Simulation summary

Formula, Symmetry, Case, Theory, Remark, Result
LiCaGaF6, P-31c, at 300 K, r²SCAN, -, cubic forces at classical thermal displacements percent of harmonic 21; four phonon percent of heat carrying phonons scattering 8; tunnelling percent of conductivity 16
CsAs₄O₆I, P6/mmm, absolute temperature 300 K, r²SCAN+rVV10, -, median free path (heat carriers) 14 nm; median speed (heat carriers) 2.7 km/s; median lifetime (heat carriers) 4.5 ps
TiSn₂O₄, P4₂/mbc, hole transport, r²SCAN + SOC, "The undoped crystal's own electrons and holes change the coefficient by 10 μV/K or more up to 10¹⁸ per cm³ at 900 K, and the second set's often at heavier doping and lower temperature too. Those values hang on the gap, and on giving electrons and holes the same relaxation time. r2SCAN usually makes a gap too narrow", Seebeck coefficient at 300 K (doping 1e+18 per cm³) 608 μV/K; Seebeck coefficient at 300 K (doping 1e+19 per cm³) 410 μV/K; Seebeck coefficient at 300 K (doping 1e+20 per cm³) 218 μV/K; Seebeck coefficient at 300 K (doping 1e+21 per cm³) 70 μV/K
MnFeF₅, C2/c, -, r²SCAN+U, -, vibrational free energy (50 K) 48 meV/atom; vibrational free energy (100 K) 46 meV/atom; vibrational free energy (200 K) 32 meV/atom; vibrational free energy (298 K) 9 meV/atom; vibrational free energy (600 K) -101 meV/atom; vibrational free energy (1000 K) -303 meV/atom